DFT results

* monoclinic Sr7Bi23O40 [#12]: r2SCAN+rVV10 energy barrier for interlayer sliding 6.77 meV/Å^2, sliding barrier ΔE_slide (larger value if there are two inequivalent gaps) 6.77 meV/Å^2
* trigonal Cs2La2S3 [#164]: r2SCAN+rVV10 energy barrier for interlayer sliding 0.03 meV/Å^2, sliding barrier ΔE_slide (larger value if there are two inequivalent gaps) 0.03 meV/Å^2
* r-BN [R3m]: r2SCAN+D4 energy barrier for interlayer sliding 0.84 meV/Å^2, sliding barrier ΔE_slide (larger value if there are two inequivalent gaps) 0.84 meV/Å^2
* trigonal KCu2Sb [#164]: vdW-DF3-opt2 energy barrier for interlayer sliding 0.30 meV/Å^2, sliding barrier ΔE_slide (larger value if there are two inequivalent gaps) 0.30 meV/Å^2